{"compound": "YNbO4", "space_group": "P-4m2", "system": "at 15 GPa", "method": "r²SCAN", "direction-averaged hole mass mh (harmonic mean) [m0]": 1.341}
{"compound": "WMo₃S₃Se₅", "space_group": "P3m1", "system": "+3% (0001) biaxial strain", "method": "PBE+D3(BJ)", "direction-averaged hole mass mh (harmonic mean) [m0]": 0.822, "energy relative to the unstrained structure [meV/atom]": 24.43, "average in-plane stress (σxx + σyy)/2 (tensile > 0) [GPa]": 6.695}
{"compound": "InGa2AlO6", "space_group": "R3", "method": "PBE", "remark": "doubtful", "direction-averaged hole mass mh (harmonic mean) [m0]": 1.649}
{"compound": "Pb₄SSeTe₂", "space_group": "Pmm2", "method": "PBEsol", "direction-averaged hole mass mh (harmonic mean) [m0]": 0.123}
{"compound": "hexagonal lanthanum oxide", "space_group": "P3̄m1", "system": "uniaxial [0001] strain of -1%", "method": "r2SCAN+D3(BJ)", "remark": "doubtful", "direction-averaged hole mass mh (harmonic mean) [m0]": 1.931}
{"compound": "SiWO5", "space_group": "I4mm", "method": "PBE", "remark": "doubtful", "direction-averaged hole mass mh (harmonic mean) [m0]": 1.356}
{"compound": "ordered Sn₀.₇₅Ge₀.₂₅O₂", "space_group": "Immm", "system": "+0.5% (100) biaxial strain", "method": "r²SCAN", "direction-averaged hole mass mh (harmonic mean) [m0]": 1.416, "energy relative to the unstrained structure [meV/atom]": 0.469, "average in-plane stress (σxx + σyy)/2 (tensile > 0) [GPa]": 1.692}
{"compound": "defect chalcopyrite cadmium indium telluride", "system": "uniaxial [001] strain of -0.8%", "method": "PBEsol", "direction-averaged hole mass mh (harmonic mean) [m0]": 0.170, "energy relative to the unstrained structure [meV/atom]": 0.166, "uniaxial stress (tension positive) [GPa]": -0.189}
{"compound": "Zn₃SiO₅", "space_group": "P4/nmm", "system": "(001) plane strained biaxially by +1%, remaining dimensions unchanged", "method": "LDA", "remark": "doubtful", "direction-averaged hole mass mh (harmonic mean) [m0]": 1.442}
{"compound": "trigonal selenium", "space_group": "P3₁21", "system": "+2% [112̄0] uniaxial strain, lateral dimensions fixed", "method": "r2SCAN+D3(BJ)", "remark": "doubtful", "direction-averaged hole mass mh (harmonic mean) [m0]": 0.394, "experiment": "unstrained Se (trigonal, P3121): hole mass = 1.4 m_e (density-of-states)"}
{"compound": "NaH6TeO6F", "space_group": "R3", "system": "-0.8% uniaxial strain along [0001]", "method": "PBE", "remark": "doubtful", "direction-averaged hole mass mh (harmonic mean) [m0]": 6.088}
{"compound": "Li₂MnV₃O₈", "space_group": "R3m", "system": "-1.5% [0001] uniaxial strain, lateral dimensions fixed", "method": "PBE", "remark": "doubtful: the gap is so narrow that the bands may be inverted", "direction-averaged hole mass mh (harmonic mean) [m0]": 2.000}
{"compound": "SnPtS4", "space_group": "P3m1", "method": "LDA", "direction-averaged hole mass mh (harmonic mean) [m0]": 1.323}
{"compound": "ScInAl2N4", "space_group": "P3m1", "method": "PBE", "direction-averaged hole mass mh (harmonic mean) [m0]": 0.599}
{"compound": "ordered Ge₀.₇₅Si₀.₂₅O₂", "space_group": "P2/m", "method": "r²SCAN", "direction-averaged hole mass mh (harmonic mean) [m0]": 1.293}
{"compound": "CsCNS", "space_group": "Pnma", "system": "[010], [001] shear strain component = +2.4%", "method": "PBEsol+D3(BJ)", "remark": "doubtful", "direction-averaged hole mass mh (harmonic mean) [m0]": 2.761}
{"compound": "nickel phosphorus trisulfide", "space_group": "C2/m", "system": "(001) plane strained biaxially by +1%, remaining dimensions unchanged", "method": "LDA", "remark": "doubtful: the gap is so narrow that the bands may be inverted", "direction-averaged hole mass mh (harmonic mean) [m0]": 0.717}
{"compound": "AlBN₂", "space_group": "P3m1", "method": "LDA", "direction-averaged hole mass mh (harmonic mean) [m0]": 0.990}
{"compound": "GeSn₂SiO₈", "space_group": "Cmm2", "method": "r²SCAN", "direction-averaged hole mass mh (harmonic mean) [m0]": 1.513}
{"compound": "ordered Mg₀.₄Zn₀.₆O", "space_group": "Cm", "system": "[010], [001] shear strain component = +3%", "method": "PBEsol", "direction-averaged hole mass mh (harmonic mean) [m0]": 0.760, "energy relative to the unstrained structure [meV/atom]": 1.205, "shear stress σs [GPa]": 1.086}
{"compound": "Sc₃TaO₇", "space_group": "C222₁", "system": "-0.8% (010) biaxial strain", "method": "PBE", "direction-averaged hole mass mh (harmonic mean) [m0]": 1.874}
{"compound": "La₂BiAlO₆", "space_group": "R3̄", "method": "PBE", "direction-averaged hole mass mh (harmonic mean) [m0]": 2.034}
{"compound": "MnCl3", "space_group": "R3", "method": "r2SCAN+rVV10", "remark": "doubtful: the gap is so narrow that the bands may be inverted", "direction-averaged hole mass mh (harmonic mean) [m0]": 4.580}
{"compound": "In2GaP3", "space_group": "Imm2", "system": "-1.6% uniaxial strain along [010]", "method": "PBEsol", "direction-averaged hole mass mh (harmonic mean) [m0]": 0.150, "energy relative to the unstrained structure [meV/atom]": 2.022, "uniaxial stress (tension positive) [GPa]": -1.695}